Simulation summary

Q: What does HSE06 ΔSCF give for an O atom (bonded to 2 Si at 1.64 Å with an angle of 129°; 3.0 Å from the defect's centre; 1.5 Å into the amorphous SiO2 from the Si/SiO2 interface at the channel's upper face) at a Si dangling bond (backed by three Si, a centre of the Pb family) (charge 0; spin moment 1 μB; 0.9 Å into the Si from the Si/SiO2 interface at the channel's upper face) in a stack of HfO2-on-SiO2 dielectric stack on the (110) surface of silicon (remark: atoms' shifts narrowly missed their lab check; one small model of the interface; the mean of any spin-split line)?
A: The EB(O 1s, with defect) − EB(O 1s, same atom without defect) is 0.09 eV.

Task: estimate the HSE06 ΔSCF on r²SCAN geometries result for an O atom (of a hydroxyl; neighbours In at 2.22 Å (which has 6 O), In at 2.26 Å (6 O), In at 2.60 Å (7 O); H at 0.975 Å; 0.97 Å from the defect) at interstitial H (charge +1; as a hydroxyl; nearest metals In at 2.6 Å, In at 2.7 Å, In at 2.8 Å, Ga at 2.9 Å and In at 3.5 Å) in indium gallium oxide (amorphous, 3 In per 1 Ga) (remark: a learned potential made the glass; without the cell's charged background, about 0.2 eV higher per unit of positive charge).
Answer: O 1s core-level shift (CLS) from the mean O binding energy in the pristine film 1.54 eV